DFT results

* Ca2TaSbO7 (Imma): DFT-HSE06 calculated band gap 5.0 eV
* rhombohedral CsInSe2 (R-3m, No. 166), spin polarization neglected: r2SCAN+rVV10 formation energy -1.0 eV/atom
* La4Ga2O (I4/mmm): r2SCAN+rVV10 bulk modulus 61 GPa
* TiNb2S6 (P-3m1): DFT (LDA) bulk modulus 60 GPa